Computed values

| crystal | space group | case | functional | remark | result | measured |
|---|---|---|---|---|---|---|
| Ag2V3S6Se | P31m | - | PBEsol | - | mean density of states in a window of roughly ±0.4 eV centred on EF 0.461 states/eV per atom | - |
| Ti2AlC | R3m | - | EV93 | - | mean density of states in a window of roughly ±0.2 eV centred on EF 0.357 states/eV per atom; average Fermi velocity 4.120 10⁵ m/s | - |
| Rh5Zn4Si | P4/mmm | (101) slab, 8.7 Å slab | HISS | doubtful: it includes the strain energy of another functional's geometry | E_surf 2.2 J/m² | - |
| CaMg5Se6 | C2/m | neutral Mg vacancy (site 3 of 3), 36-atom cell | LDA | - | calculated largest energy gap near the Fermi level 2.011 eV; calculated energy of the lowest unoccupied state relative to the highest occupied state 0.000 eV | - |
| Pt4S2Se5Te | P3m1 | neutral vacancy on the S sublattice (V_{S}) (site 1 of 2), 36-atom supercell | rVV10 | - | mean density of states in a window of roughly ±0.4 eV centred on EF 0.322 states/eV per atom | - |
| Cr8Rh | I4/mmm | (101) slab, 10.8 Å slab | HISS | - | calculated band gap 0.0 eV | - |
| Ti3Pt2NiSi3 | P3m1 | neutral vacancy on the Pt sublattice (V_{Pt}) (site 2 of 2), pure-element reservoirs, 36-atom supercell | PBEsol | - | defect formation energy 3.1 eV | - |
| Sr2PdCuAs2 | Amm2 | - | r2SCAN | - | atomic volume 23 Å³/atom | - |
| Sc4GeO8 | C2/m | neutral O vacancy (next to 2 Ge and 1 Sc), 26-atom cell | r2SCAN | - | average nearest-neighbor outward relaxation at the defect site 0.030 Å; maximum host-atom displacement Δr_max 0.350 Å | - |
| Ti5CuAl4 | P4/mmm | neutral vacancy on the Cu sublattice (V_{Cu}), pure-element reservoirs, 40-atom supercell | PBEsol | - | defect formation energy 1.8 eV | - |
| VMo4 | C2/m | - | PBEsol | - | ΘD (elastic) 469.8 K | - |
| Zr6RhSn | Pm-3 | neutral vacancy on the Rh sublattice (V_{Rh}), 32-atom supercell | HSE06 | - | mean density of states in a window of roughly ±0.4 eV centred on EF 0.877 states/eV per atom | - |
| BaMg2Sb2 | C2/c | Se-for-Sb substitution (Se_{Sb}), substituted fraction x = 1/16 | GAM | doubtful: it includes the strain energy of another functional's geometry | energy of substitution -0.7 eV | - |
| MnIr7 | I4/mmm | Mo-for-Mn substitution (Mo_{Mn}), substituted fraction x = 1/4 | r2SCAN | - | mean density of states in a window of roughly ±0.4 eV centred on EF 0.809 states/eV per atom; spin polarization near EF 3.81 %; net μ_spin per cell 3.964 μB; largest atomic spin magnetic moment 3.799 μB | - |
| Be6Mn8Si6O24SeS | P23 | - | PET-OMat-S (machine-learned potential) | not the ground state | B0 111 GPa | - |
| Nb4AsP3 | Cm | - | HSE03 | - | mean density of states in a window of roughly ±0.4 eV centred on EF 0.178 states/eV per atom | - |
| Cd4Zn3SeTe6 | R3m | Bi-for-Te substitution (Bi_{Te}) (site 3 of 6), substituted fraction x = 1/18 | r2SCAN | - | energy of substitution 2.1 eV | - |
| SrIrO4 | C2/c | (001) slab, 10.2 Å slab | MGGAC | - | ionization potential (IP) 5.7 eV | - |
| RbAuSeS2 | C2/c | (010) surface, 12.4 Å film | PBEsol | - | E_surf 0.1 J/m² | - |
| IrP2 | P2_1/c | (010) slab, 11.6 Å slab | HSE06 | doubtful: it includes the strain energy of another functional's geometry | E_surf 2.0 J/m² | - |
| PtPdNi2Ge4 | Pm | - | MACE-MPA-0 (machine-learned potential) | - | ΔEf -0.4 eV atom⁻¹ | - |
| PtBiS | P2_13 | (001) slab, 12.6 Å slab | LDA | - | mean density of states in a window of roughly ±0.2 eV centred on EF 0.301 states/eV per atom | - |
| HfGe2BiO8 | - | (100) film, about 10 Å thick, with Se for the outermost O | PBEsol | doubtful | mean density of states in a window of roughly ±0.2 eV centred on EF 0.143 states/eV per atom | - |
| Sc2PtPdGa4 | Amm2 | - | r2SCAN | - | calculated band gap 0.0 eV | - |
| Hf6GaSb2 | P-62m | Pb-for-Sb substitution (Pb_{Sb}), substituted fraction x = 1/6 | rMS-RPBEl | - | mean density of states in a window of roughly ±0.4 eV centred on EF 0.406 states/eV per atom | - |
| Ta2Co6B | Fm-3m | (111) slab, 12.7 Å slab | MACE-MPA-0 (machine-learned potential) | - | E_surf 2.4 J/m² | - |
| Cu3SnO4 | I4mm | - | MACE-MPA-0 (machine-learned potential) | doubtful: it includes the strain energy of another functional's geometry | ΔH_mix relative to SnO (P4/nmm) and CuO (P4/nmm) 18.05 meV atom⁻¹ | - |
| Ta5W4Cu | P4/mmm | - | PBEsol | - | mean density of states in a window of roughly ±0.2 eV centred on EF 0.799 states/eV per atom | - |
| YTaO4 | I4_1md | (110) slab, 9.8 Å slab | HSE06 | - | calculated band gap 5.4 eV | bulk YTaO4 (phase not stated): optical gap = 5.2 eV (luminescence excitation spectrum) |
| HgZn3S3Te | P3m1 | - | Stillinger-Weber (force field) | - | elastic stiffness coefficient c44 26.08 GPa; ν_VRH 0.343; longitudinal sound speed in the polycrystalline material 5.047 km/s; polycrystalline shear wave velocity 2.467 km/s; ΘD (elastic) 288.6 K | - |
| chalcopyrite CdSnP2 | - | Pd-for-Sn substitution (Pd_{Sn}), substituted fraction x = 1/8 | r2SCAN+rVV10 | - | calculated largest energy gap near the Fermi level 0.329 eV; calculated energy of the lowest unoccupied state relative to the highest occupied state 0.000 eV | undoped CdSnP2 (chalcopyrite, I-42d): band gap = 1.16 eV |
| rutile GeO2 | - | (100) slab, 6.6 Å slab | HSE06@PBE | - | ionization potential (IP) 9.8 eV | - |